DFT results

Ga2In3Sb5(100) slab [I-4m2], 4.5 Å thick layer by optPBE-vdW (remark: doubtful: it includes the strain energy of another functional's geometry) -> surface energy 0.4 J/m²
CoW(11-20) slab [R-3m], 5.4 Å thick layer by r²SCAN -> surface energy 2.7 J/m²
BaPRu(100) slab [P4/nmm], 6.0 Å thick layer by PET-MAD-S 1.6 (machine-learned potential) -> surface energy 1.1 J/m²
GaRu4Y5(101) slab [P4/mmm], 13.3 Å thick layer by GAM (remark: doubtful: it includes the strain energy of another functional's geometry) -> surface energy 2.0 J/m²
GdRhSi(110) slab [Pnma], 3.7 Å thick layer by HSE06 (remark: doubtful: it includes the strain energy of another functional's geometry) -> surface energy 1.7 J/m²
Sc3PdO [Cmcm], (110) surface, 9.5 Å film by r²SCAN -> surface energy 1.4 J/m²
BaCu2Si [Pmmn], (100) surface, 6.2 Å film by HSE06 (remark: doubtful: it includes the strain energy of another functional's geometry) -> surface energy 0.9 J/m²
Al3PdSr(100) slab [I4mm], 8.7 Å thick layer by PBEsol -> surface energy 1.1 J/m²